MgFePd6 (space group Fmm2) / PBEsol / density of states within about 0.4 eV of the Fermi level 0.898 states/eV per atom / spin polarisation near the Fermi level -24.44 % / largest spin moment on one atom 3.237 μB
CoPt4Ni2Cu (space group P4mm) / r²SCAN / transverse speed of sound in a polycrystal 2.433 km/s / elastic Debye temperature 342.4 K
NiCo2TiO6 (space group R3, No. 146) / PBEsol+U / net moment 0.20 μB per atom
CoNiAgAl3 (space group I4/mmm, No. 139), ordered I4/mmm structure with 80% unlike-atom pairs / TM (remark: doubtful: it includes the strain energy of another functional's geometry) / energy relative to the I4/mmm order with 100% unlike pairs -5.653 meV/atom
bcc hafnium metal / r2SCAN+SOC / computed band gap 0.00 eV [experiment: Hf (hcp, P63/mmc): band gap 0 eV (a metal, no gap)]
Hf2Sn3Te10 (space group P-3m1, No. 164), +2% biaxial strain in (0001), no Poisson relaxation / rev-vdW-DF2 / density of states within about 0.4 eV of the Fermi level 0.456 states/eV per atom / energy relative to the unstrained cell 4.771 meV/atom / mean in-plane stress, positive in tension 1.515 GPa
silver(I) dicyanamide (space group Cmcm, No. 63) / rVV10 (remark: without LO-TO splitting) / top optical phonon 2323 cm⁻¹
Ti2NbGa2 (space group P4/mbm, No. 127) / r²SCAN / energy of formation -0.44 eV per atom